{"compound": "pristine Ru(0001) against a methylated amorphous SiO2 model of SiOCH bearing 2.8 Si-CH3 and 1.4 OH groups per nm²", "system": "initial uptake of (benzene)(1,3-cyclohexadiene)ruthenium after the inhibitor (dimethylamino)trimethylsilane (100 Pa; a full layer wherever it stays), precursor at 10 Pa", "method": "transition-state theory on optB88-vdW//r2SCAN+rVV10 (no better than guessing on published processes)", "remark": "r2SCAN+rVV10 missed its lab check on sticking probabilities; first steps on ideal surfaces, not a film's selectivity; one patch of a glass that a learned potential made; the limits are for a further step that takes 1 s or no time; the slab may have a lower form; this approach missed its lab check on selectivity; uptake on Ru(0001) may be too high; uptake on SiOCH may be too low", "lower limit of log10 r_uptake(Ru(0001)) − log10 r_uptake(SiOCH) at 250 °C": 12.2, "lower limit of log10 r_uptake(Ru(0001)) − log10 r_uptake(SiOCH) at 350 °C": 10.5, "maximum log10 ratio of uptake rates, Ru(0001) over SiOCH, at 250 °C (upper bound)": 15.1, "maximum log10 ratio of uptake rates, Ru(0001) over SiOCH, at 350 °C (upper bound)": 15.1}